Calculated properties

DFT (r2SCAN) gives BiIrS2 (R-3m) a wavelength (dip in reflectance) of 720 nm and a reflectance (dip in reflectance) of 40 %.

r2SCAN+rVV10 predicts that Ti3Se2 (I4/mmm) has a wavelength (dip in reflectance) of 470 nm and a reflectance (dip in reflectance) of 36 %.

DFT (r2SCAN) predicts that VWN (P4/nmm) has a wavelength (dip in reflectance) of 690 nm and a reflectance (dip in reflectance) of 49 %.

DFT (r2SCAN) gives NdPtIn (P-62m) a wavelength (dip in reflectance) of 420 nm and a reflectance (dip in reflectance) of 43 %.